Computed values

PBE gives rock-salt yttrium bismuthide(001) surface (12.5 Å film) (remark: doubtful: it includes the strain energy of another functional's geometry) a γ_surf of 0.44 J m-2.
PBE predicts that a (001) surface slab of chromium phosphide (about 9 Å thick) (remark: doubtful) has a D(E) averaged from about 0.2 eV below to about 0.2 eV above E_F of 1.181 states/eV per atom.